Computed values

FeI → Fe + I (gas phase)
functional: CCSD(T)//ωB97X-D3(BJ)
remark: not checked against measurements; includes a large, rough spin-orbit shift; a ground state's spin is unsure
D_0: 2.09 eV

gas-phase dissociation SnMeI → SnI + CH3
functional: PBE0-D3(BJ)//ωB97X-D3(BJ)
remark: not checked against measurements
D_0: 2.24 eV

the gas-phase dissociation SiI(OMe) → SiI + OCH3
functional: CCSD(T)//ωB97X-D3(BJ)
remark: not checked against measurements
D_0: 4.68 eV

gas-phase dissociation MoCpH2 → MoCpH + H
functional: PBE0-D3(BJ)//ωB97X-D3(BJ)
remark: not checked against measurements; a ground state's spin is unsure
D_0: 2.72 eV